Calculated properties

## amorphous SrTiO3, reaction Ti-O + H2O → Ti-OH + H-O of one molecule with one Ti-O bond, at one 1.8 Å bond picked for a low transition state, with the attacked Ti bonded to 5 O, and the leaving O to 1 Ti and 3 Sr at angles of 94°, 105° and 156° to the bond
PBE0-D3(BJ) on r2SCAN+rVV10 geometries results
remark: the same calculation in r2SCAN+rVV10 missed its lab check on reaction energies; a learned potential made the glass; other bonds change too; the search is unsure in glasses with a metal; the molecule splits at another bond first; the attacked bond doesn't fully break
reaction energy relative to the gas-phase molecule and the pristine glass (negative = exothermic): -0.90 eV

## α-Al2O3(0001) hydroxylated to 15.3 bridge-bonded OH per nm², ordered monolayer of the silanetriol C18H40O3Si (O-H* + R-Si(OH)3 → O-Si(OH)2R* + H2O, R = octadecyl), 5.11 molecules per square nanometre, with 1 in the computational cell
BEEF-vdW on rev-vdW-DF2 geometries results
remark: not checked against measurements; the silanes aren't cross-linked
monolayer formation energy per molecule from the uncoated substrate and the vapor (negative values favorable): -0.31 eV

## (2×1)-reconstructed Si(100) carrying one H on every dimer atom, etch step (*Si)SiI3 + I(g) → *Si• + SiI4(g) (I• breaking the last Si-Si back bond; once the site has reacted with 2 HI), 1.18 nm² supercell
rev-vdW-DF2//r2SCAN+rVV10 results
remark: r2SCAN+rVV10 missed its lab check on barriers; a barrierless path may exist; a lower path may exist; its electronic state is in doubt; other bonds change too; semilocal DFT tends to lower or remove radicals' barriers; without the halogen atom's spin-orbit coupling
energy of the transition state relative to the isolated reactants: 0.37 eV

## H in the core of the Σ5 (001) CSL twist boundary in bcc Mo, interstitial segregant, 2.01 atoms/nm² of boundary
r2SCAN + Landauer transport results
remark: this method missed its lab check on pure metals' clean boundaries; may not be converged
excess specific resistance relative to the clean boundary: 0.090 fΩ m²
resistance-area product: 1.21 fΩ m²
average reflection probability R: 59.9 %
Landauer conductance per unit cross-sectional area: 0.4959 ×10¹⁵ S/m²

## amorphous SiO2 with 4.1×10¹⁴ OH/cm², reaction C2H3O2* + H2O → AcOH + OH* at a full inhibitor layer of acetic acid (bound by AcOH + OH* → C2H3O2* + H2O; 3.4 per nm²), surface cell area 1.45 nm²
optB88-vdW//r2SCAN+rVV10 results
remark: r2SCAN+rVV10 missed its lab check on layers' densities and losses; one patch of a glass that a learned potential made; the saddle covers only part of the step; the slab has a lower form
barrier height measured from the adsorbed state: 0.59 eV
apparent barrier (transition state vs. separated reactants): -0.02 eV

## reaction Ru(EtCp)2(g) + 5/2 (CH3)3CNH2(g) → Ru(s) + 43/4 C2H4(g) + 5/2 HCN(g)
RPBE//rev-vdW-DF2 results
remark: this method missed its lab check, putting depositions too far uphill
electronic energy of reaction: 9.77 eV
Gibbs reaction energy at 200 °C, all gases at 1 bar each: 0.95 eV
Gibbs reaction energy at 300 °C, all gases at 1 bar each: -0.68 eV
Gibbs reaction energy at 400 °C, all gases at 1 bar each: -2.28 eV

## indium gallium zinc oxide InGaZnO4 [P2/m], fluorine-fluorine pair (F_{i}–F_{i}), cation-ordered structure, lowest-energy configuration for each charge state
HSE06 results
remark: not checked against measurements
change in defect formation energy at -1.5% volumetric strain under hydrostatic deformation, charge state 0: 296 meV
change in defect formation energy at +1.5% volumetric strain under hydrostatic deformation, charge state 0: -292 meV
change in defect formation energy at -2% biaxial strain in the (001) plane for charge state 0: 653 meV
change in defect formation energy at +2% biaxial strain in the (001) plane for charge state 0: -563 meV
change in defect formation energy at -1% strain under uniaxial stress along [100], charge state 0: 52 meV
change in defect formation energy at +1% strain under uniaxial stress along [100], charge state 0: -48 meV

## gaseous thd⁺, rearranged, cation of: the neutral radical of the 2,2,6,6-tetramethyl-3,5-heptanedionato ligand
ωB97M-V//ωB97X-D3(BJ) results
ground-state 2S + 1 value: 1

## free-standing TiO2 in the rutile structure (P42/mnm, (100) slab, thickness = 6 cation layers), equilibrium in-plane lattice, per-area values based on the as-cut area, adsorbate-free
r2SCAN+rVV10 results
remark: not checked against measurements
ECoN in cation layer 1 from the surface (mean of both sides): 4.5
ECoN in cation layer 2 from the surface (mean of both sides): 5.6
ECoN in cation layer 3 from the surface (mean of both sides): 5.8

## hexagonal VSi2
r2SCAN with spin–orbit coupling results
remark: not checked against measurements
Sharvin conductance per unit area through the (0001) plane: 0.407 ×10¹⁵ S/m²
Sharvin conductance per unit area through the (10-10) plane: 0.404 ×10¹⁵ S/m²
Sharvin conductance per unit area through the (11-20) plane: 0.409 ×10¹⁵ S/m²
Sharvin conductance per unit area through the (10-11) plane: 0.437 ×10¹⁵ S/m²
ballistic conductance per area, mean over all planes: 0.428 ×10¹⁵ S/m²

## 4H-SiC, aluminum interstitial defect, 4H polytype, +3 charge state, defect concentration 1×10²⁰ cm⁻³, free-carrier scattering neglected, directionally averaged
HSE06 (partly with r2SCAN force constants) + T-matrix and Boltzmann transport results
remark: the same calculation in r2SCAN missed its lab check on dopants that give free carriers; the defect's scattering is probably a little low
loss of lattice thermal conductivity (LTC) at 300 K: 40 %
additional thermal resistivity at 300 K: 1.4 m K/kW

## amorphous InGaZnO_x (In/Ga/Zn molar ratio 3/1/2), Zn atom (bonded to 4 O at 1.89 to 2.09 Å), pristine structure from quench run 1
LAK on r2SCAN geometries results
remark: such values missed their lab check; a learned potential made the glass
QCC C_Q for Zn-67: 29.8 MHz